With HSE12s, we obtain for AlCu₄(101̄1) [P3̄m1, No. 164] (slab thickness = 9.0 Å) a computed band-gap energy of 0.00 eV.
With PBEsol, we obtain for Ge₃PdPt₅ [Amm2, No. 38] a computed band-gap energy of 0.00 eV.
With PBEsol, we obtain for ordered InP₀.₂₅As₀.₇₅ [R3̄m, No. 166] a computed band-gap energy of 0.00 eV.
Calculations on Sc₂Y₃(001) [C2/c, No. 15] (slab thickness = 4.1 Å) with HSE06 yield a computed band-gap energy of 0.00 eV.
Calculations on tantalum nitride [I4₁md, No. 109] with HSE06 yield a computed band-gap energy of 1.01 eV. Experimentally, TaN (ε, hexagonal B35) has a band gap of 0 eV (a metal, no gap).
With HSE06, we obtain for BNi₂Pd [Cmcm, No. 63] (remark: doubtful: it relaxed to a cell whose proportions differ from the given one's by over 8%) a computed band-gap energy of 0.00 eV.
Calculations on HfMgPtZn [F4̄3m, No. 216] with HSE06 yield a computed band-gap energy of 0.00 eV.
With r²SCAN, we obtain for AlGaPt₂Sr [I4̄m2, No. 119] a computed band-gap energy of 0.00 eV.
With r²SCAN, we obtain for In₂SnSrZn(100) [I4mm, No. 107] (slab thickness = 7.1 Å) a computed band-gap energy of 0.00 eV.
Calculations on ordered K₁.₅Na₁.₅Bi [Cm, No. 8] with r²SCAN yield a computed band-gap energy of 0.39 eV.
With HSE06, we obtain for Cu₄P₂Sc(112̄0) [R3̄m, No. 166] (slab thickness = 3.9 Å) a computed band-gap energy of 0.00 eV.
With r²SCAN, we obtain for α-AuTi(100) (slab thickness = 8.3 Å) a computed band-gap energy of 0.00 eV.
With r²SCAN, we obtain for S₅SeZn₆ [C2, No. 5] a computed band-gap energy of 2.52 eV.
Calculations on Pb₃S₃SeSn(112̄0) [R3m, No. 160] (slab thickness = 4.2 Å) with HSE06 yield a computed band-gap energy of 2.08 eV.
With PBEsol, we obtain for Ge₄ScTi(010) [Amm2, No. 38] (slab thickness = 9.3 Å) a computed band-gap energy of 0.00 eV.
With HSE06, we obtain for HfNi₂Si₂Ti(112̄0) [R3m, No. 160] (slab thickness = 6.0 Å) (remark: doubtful: the run may have ended in a false, metastable or unconverged electronic or spin state) a computed band-gap energy of 0.00 eV.